1. LaWB4 (space group Cmmm): AM05 mean density of states in a window of roughly ±0.4 eV centred on EF 0.145 states/eV per atom
2. A15 Cr3Ge: r2SCAN+rVV10+SOC mean density of states in a window of roughly ±0.4 eV centred on EF 0.709 states/eV per atom
3. KRb2SnPbCl8 (space group P-1): MACE-MPA-0 (machine-learned potential) modulus of rigidity (Hill average) 4.80 GPa, VRH Young's modulus 11.72 GPa, maximum phonon frequency at Γ (simulation cell) 203.5 cm⁻¹, Voigt-Reuss-Hill Poisson ratio ν_VRH 0.221, longitudinal acoustic velocity (polycrystalline average) 2.389 km/s, shear sound speed (polycrystalline) 1.430 km/s
4. RbCuTe3 (space group C2/c), (001)-oriented surface, d_slab = 3.8 Å: vdW-DF3-opt2 (remark: doubtful: it includes the strain energy of another functional's geometry) specific surface energy 0.33 J m-2
5. Tl2Se5 (space group C2/m), (110)-oriented surface, d_slab = 12.3 Å: DFT-HSE06 conduction band minimum below the vacuum level 3.03 eV
6. Hf4S3Se3Te2 (space group P1), neutral sulfur monovacancy (V_S) (site 3 of 3), relative to the pure elements, supercell of 24 atoms: DFT-r2SCAN (remark: doubtful: it includes the strain energy of another functional's geometry) formation energy 4.59 eV
7. Ca6Mg2O (space group Fm-3m): DFT-PBEsol (remark: without LO-TO splitting) highest phonon wavenumber at q = 0 (without LO–TO splitting) 251 cm⁻¹
8. Ti5TaRu6 (space group Immm), (001)-oriented surface, d_slab = 19.5 Å: DFT-r2SCAN work function φ 4.51 eV
9. Sr2YS3 (space group P-3m1): DFT-PBEsol minimum optical phonon frequency ω_min at the Γ point (imaginary modes negative) 102.8 cm⁻¹
10. CaRu6P4 (space group P-6m2), oxygen-on-phosphorus substitution (O_P) (9-fold site), substituted fraction x = 1/12: r2SCAN+rVV10 mean density of states in a window of roughly ±0.4 eV centred on EF 0.616 states/eV per atom
11. chalcopyrite ZnSnSb2, palladium-on-zinc substitution (Pd_Zn), substituted fraction x = 1/10: PET-OMat-S (machine-learned potential) substitution energy E_sub 0.21 eV
12. ullmannite-type IrSbS, bromine-on-sulfur substitution (Br_S), substituted fraction x = 1/8: DFT-HSE06 calculated energy gap between occupied and unoccupied states 0.000 eV
13. ordered MnAs0.5Sb0.5 (space group P-6m2): DFT (LDA) mean density of states in a window of roughly ±0.2 eV centred on EF 0.723 states/eV per atom, average Fermi velocity 3.529 10⁵ m/s, spin polarization near the Fermi level -13.99 %, largest single-site spin moment (m_max) 3.135 μB
14. Mg2RuSn (space group P6_3/mmc), (0001)-oriented surface, d_slab = 8.6 Å: r2SCAN+SOC mean density of states in a window of roughly ±0.2 eV centred on EF 0.578 states/eV per atom
15. In2TeS, F substituting for S in a sheet, 1 in 9: DFT-PBEsol (remark: doubtful) work function φ 4.60 eV
16. Hf2TiGa2 (space group P4/mbm): r2SCAN+D3(BJ)-ATM total magnetic moment per atom 0.42 μ_B/atom
17. ScIn5CN5 (space group P1), large pair separation: PBEsol0 (remark: doubtful: it includes the strain energy of another functional's geometry) E_int of the pair (< 0 for attraction) -0.358 eV
18. SnSi3 (space group P-4m2): DFT-HSE06 calculated largest gap near EF 0.626 eV, calculated energy gap between occupied and unoccupied states 0.626 eV
19. ZrTi5Ge3 (space group Amm2): DFT-r2SCAN mean interatomic distance between titanium and its 11 nearest neighbouring atoms 2.908 Å
20. Sc4Pt2AgCu (space group R-3m), neutral silver-on-copper antisite defect (Ag_Cu), supercell size: 32 atoms: r2SCAN+SOC mean density of states in a window of roughly ±0.4 eV centred on EF 0.610 states/eV per atom
21. MnSn2O2Cl2, sheet: DFT-PBEsol calculated largest gap near EF 0.959 eV, calculated energy gap between occupied and unoccupied states 0.959 eV
22. Sc6Zn5Sn (space group Cmmm), (010) surface, 21.3 Å film: HSEsol mean density of states in a window of roughly ±0.2 eV centred on EF 0.690 states/eV per atom
23. Zr6CoIn2 (space group P-62m), scandium-on-zirconium substitution (Sc_Zr) (13-fold site), substituted fraction x = 1/18: optB88-vdW mean density of states in a window of roughly ±0.4 eV centred on EF 1.153 states/eV per atom
24. LaAg2Al2 (space group I4/mmm): HSEsol+SOC mean density of states in a window of roughly ±0.4 eV centred on EF 0.495 states/eV per atom